Computed values

formula, space group, system, functional, result, measured
SrBi2O6, P-31m, -, an optimally tuned hybrid (PBE-based), tuned short-range Fock exchange fraction α 19.9 %; position variance ⟨r²⟩ − ⟨r⟩² of the tuning Wannier function 3.09 Å², -
Ni3Sn-type Mg3Cd, -, -, the RPA on formation and cohesion (on r²SCAN's orbitals), E_coh (RPA) 1.33 eV per atom; formation energy from exact exchange plus RPA correlation (EXX+RPA) -0.054 eV per atom, "formation enthalpy -22.6 kJ/mol for Mg3Cd, or -0.0586 eV/atom (298 K)"
CaRh3Ga2, P6/mmm, -, DFT-r2SCAN, net magnetization 0.00 μB/atom, -
ZrSn2Se4, Pbam, no spin, r²SCAN+rVV10, computed electronic band gap 0.71 eV, -